Calculated properties

Crystal & Symmetry & Theory & Result \\
\hline
Nb$_{14}$MoIn & P4/mmm, #123 & r²SCAN & reflectance (450 nm) 56 %; reflectance (550 nm) 60 %; reflectance (633 nm) 67 %; reflectance (650 nm) 67 % \\
YbSn(PO$_4$)$_2$ & C2/c, #15 & r²SCAN & magnetic moment 0.0 μB/atom \\